DFT results

1. C₁₈H₁₄O₂S₂ [P1̄, triclinic]: SCC-DFTB+LJ (tight binding) (remark: doubtful) conduction-band effective mass 5.13 m_e
2. Mn3Fe2Co2 [Fmmm], at 1.5 GPa: DFT (PBEsol) net magnetic moment μ 1.5 μB/atom
3. KScBi₂O₆ [R3, rhombohedral]: DFT (PBEsol) (remark: doubtful) static εr 23
4. MnCo2In3 [P4/mmm]: DFT (PBEsol) frequency of the lowest Γ-point optical mode (negative values denote imaginary frequencies) 88.18 1/cm
5. CCl₂F₃I [Cmce, orthorhombic], uniaxial strain ∥ [001]: +1.2%: rev-vdW-DF2 conduction-band effective mass 3.03 m_e
6. Ag2CdSnS2Se2 [Ama2]: TASK electronic density of states near the Fermi level (within about 0.4 eV) 0.238 states/eV per atom
7. Ba₂UP₂O₁₀ [C2/m, monoclinic], biaxially strained by +2.25% in the (100) plane: HSE06+BSE (remark: doubtful) EB of the lowest-lying direct exciton 2.700 eV, energy of the first bright exciton 3.451 eV
8. Nb₂Ti₂BiSb [I4mm, tetragonal], at the lattice parameters of Zr₂Ti₂BiSb: r2SCAN meta-GGA electronic density of states near the Fermi level (within about 0.2 eV) 0.820 states/eV per atom, C11 80.78 GPa, C12 33.81 GPa, C13 144.0 GPa, C33 18.28 GPa, C44 -20.54 GPa